Computed values

* SiH2Cl2* → SiHCl2* + H* elementary reaction on Si-terminated PtSi ((011) facet, axes b < a < c) with an Si precoverage of 15.8 per nm², cell cross-section 1.58 nm^2: rev-vdW-DF2 (remark: this method missed its lab check on clean surfaces' barriers; the surface itself rearranges; the layer rearranges into a higher form than its reference, and a lower one may exist; the layer rearranges into a lower form than its reference; an adsorbed state may be short-lived; the search may have missed a lower arrangement of the layer) activation energy of the reverse reaction from the separately adsorbed products 1.76 eV
* surface step SiH3CH3* → CH3* + SiH3* on Si-terminated tetragonal WSi2(112) with a preadsorbed Si coverage of 14.5 nm⁻², cell cross-section 1.24 nm^2: r2SCAN+rVV10//rev-vdW-DF2 (remark: the same calculation in rev-vdW-DF2 missed its lab check on clean surfaces' barriers; the surface itself rearranges; an adsorbed state may be short-lived; the layer rearranges into a lower form than its reference; the search may have missed a lower arrangement of the layer) activation energy of the reverse reaction from the separately adsorbed products 3.44 eV
* reaction SiH3CH3* → SiH2CH3* + H* on Si-terminated IrSi(011) (axes b < a < c) precovered with 8.9 CH3 per nm², cell cross-section 1.57 nm^2: rev-vdW-DF2 (remark: this method missed its lab check on clean surfaces' barriers; the layer has a lower arrangement that the search missed; counts from the reactant's rearranged layer; the top may be too high, as its layer is in a higher form than the reactant's) activation energy of the reverse reaction from the separately adsorbed products 2.97 eV, transition-state energy referenced to the vapor-phase reactant 1.81 eV
* elementary step SiCl2* → SiCl* + Cl* on the Si termination of Mo3Si(110) at 8.9 nm⁻² C precoverage, cell cross-section 1.35 nm^2: RPBE//rev-vdW-DF2 (remark: the surface itself rearranges; the layer rearranges into a higher form than its reference, and a lower one may exist; the saddle has no imaginary mode on a rigid slab; may include a further rebuilding of the surface) activation energy of the reverse reaction from the separately adsorbed products 0.74 eV
* dissociation of adsorbed SiH2I2 into adsorbed SiH2I and adsorbed I on the Si-terminated (10-12) surface of TaSi2 precovered with 6.5 I per nm², cell cross-section 1.53 nm^2: optB88-vdW//rev-vdW-DF2 (remark: the same calculation in rev-vdW-DF2 missed its lab check on clean surfaces' barriers; the surface itself rearranges; the layer rearranges into a higher form than its reference, and a lower one may exist; the barrier may be far too high, as the path may not begin at the reactant's lowest pose; the search may have missed a lower arrangement of the layer) activation energy of the reverse reaction from the separately adsorbed products 0.80 eV
* SiH2Cl2* → SiH2Cl* + Cl* on Ni/Si-terminated NiSi(111) with 8.6 preadsorbed CO per nm², cell cross-section 1.16 nm^2: rev-vdW-DF2 (remark: this method missed its lab check on clean surfaces' barriers; the surface itself rearranges; the layer rearranges into a higher form than its reference, and a lower one may exist; the barrier may be too high, as the path starts above the reactants' lowest state) activation energy of the reverse reaction from the separately adsorbed products 3.23 eV
* the reaction Si3H8* → SiH3SiHSiH3* + H* on Ni-terminated δ-Ni2Si(100) (axes b < a < c) precovered with 5.7 Cl per nm², 1.05 nm² cell: optB88-vdW//rev-vdW-DF2 (remark: the same calculation in rev-vdW-DF2 missed its lab check on clean surfaces' barriers) activation energy of the reverse reaction from the separately adsorbed products 0.68 eV, transition-state energy referenced to the vapor-phase reactant -1.07 eV, change in apparent activation energy relative to the clean surface, both measured from the gas phase 1.66 eV
* step HCHO* → HCO* + H* on TMM-precovered Ru(0001) (2.9 TMM/nm²), 1.02 nm² cell, tmm: trimethylenemethane: r2SCAN+rVV10//rev-vdW-DF2 (remark: the same calculation in rev-vdW-DF2 missed its lab check on clean surfaces' barriers; an adsorbed state may be short-lived) activation energy of the reverse reaction from the separately adsorbed products 0.47 eV
* the reaction CH2N* → HCN* + H* on Al-terminated θ-CuAl2(001) precovered with 8.2 N per nm², 1.46 nm² cell: optB88-vdW//rev-vdW-DF2 (remark: the same calculation in rev-vdW-DF2 missed its lab check on clean surfaces' barriers; the surface itself rearranges; the layer rearranges into a higher form than its reference, and a lower one may exist; the layer rearranges into a lower form than its reference; the layer has a lower arrangement that the search missed; the search may have missed a lower arrangement of the layer; may include a further rebuilding of the surface) activation energy of the reverse reaction from the separately adsorbed products 0.54 eV
* dissociation of adsorbed CH2CHCH2 into adsorbed CH2CHCH and adsorbed H on Si-terminated MnP-type RhSi(011) (axes b < a < c) precovered with 10.1 Si atoms/nm², cell cross-section 1.58 nm^2: rev-vdW-DF2 (remark: this method missed its lab check on clean surfaces' barriers; the surface itself rearranges; the search may have missed a lower arrangement of the layer) activation energy of the reverse reaction from the separately adsorbed products 2.15 eV, change in apparent activation energy relative to the clean surface, both measured from the gas phase 0.59 eV
* the reaction CO* → C* + O* on Co/Si-terminated CoSi(100) precovered with 3.4 CO per nm², 1.17 nm² cell: r2SCAN+rVV10//rev-vdW-DF2 (remark: the same calculation in rev-vdW-DF2 missed its lab check on clean surfaces' barriers; the surface itself rearranges; the energy of spin polarization is rev-vdW-DF2's; the slab's lower magnetic state isn't used) activation energy of the reverse reaction from the separately adsorbed products 1.32 eV
* the reaction CCHCH2CCCHCHC* → CCH2CHC* + CCHCHC* on Rh(211) precovered with 5.6 O per nm², 1.07 nm² cell: r2SCAN+rVV10//rev-vdW-DF2 (remark: the same calculation in rev-vdW-DF2 missed its lab check on clean surfaces' barriers; the layer rearranges into a higher form than its reference, and a lower one may exist; the barrier may be too high, as the path starts above the reactants' lowest state; the saddle has no imaginary mode on a rigid slab; the surface itself rearranges; the search may have missed a lower arrangement of the layer; the slab's lower magnetic state isn't used) activation energy of the reverse reaction from the separately adsorbed products 1.70 eV